Simulation summary

RbTlSnF₆ (No. 156) by SevenNet-0 (machine-learned potential) -> formation energy from the elements -2.49 eV per atom
Mo₂Se₃Te (No. 187), P3m1 ordering, 15% unlike pairs by PBE+D3(BJ) -> formation energy from the elements -0.57 eV per atom